Q: What does hybrid DFT (HSE06) give for YCoAl2 (Cmcm) (on the lattice of YCoIn2)?
A: The lowest zone-center optical phonon frequency (negative if imaginary) is 85.28 1/cm.